DFT results

| Compound | System | Method | Result |
|---|---|---|---|
| gaseous SiMe2(OH)2 | name: dihydroxydimethylsilane | ωB97M-V without VV10//ωB97X-D3(BJ) | dipole moment 0.28 D |
| gaseous Si(NH2)4 | - | ωB97X-D3(BJ) | dipole moment 0.01 D |
| isolated neutral Mo–Sn atom pair | lowest-lying state found, taken as positive with the positive pole at Sn | scalar-relativistic r2SCAN | dipole moment (2.4 Å apart) -2.02 D |
| gaseous Al(Si(OH)3)(CH3)2 | - | ωB97X-D3(BJ) | dipole moment 1.31 D |
| gaseous ScCl2I | - | PBE0-D3(BJ) | dipole moment 0.06 D; HOMO energy -8.07 eV; computed HOMO-LUMO gap 4.84 eV; zero-point energy 8.2 kJ/mol; standard entropy at 298 K 356 J/(mol K); harmonic wavenumber of the strongest infrared band 480 cm-1 |
| gaseous Hf(Si(OSiH3)3)(CH3)Cp2 | - | ωB97X-D3(BJ) | dipole moment 4.08 D |
| gaseous Ru(EtCp)Et(CO)2 | name: dicarbonyl(ethyl)(ethylcyclopentadienyl)ruthenium | ωB97M-V without VV10//ωB97X-D3(BJ) | dipole moment 3.28 D |
| isolated neutral S–Sc atom pair | lowest-lying state found, taken as positive with the positive pole at Sc | scalar-relativistic r2SCAN | dipole moment (1 Å apart) 1.79 D; dipole moment (1.1 Å apart) 1.49 D; dipole moment (1.2 Å apart) -1.30 D; dipole moment (1.3 Å apart) 0.24 D; dipole moment (1.4 Å apart) 1.23 D; dipole moment (1.5 Å apart) 2.12 D |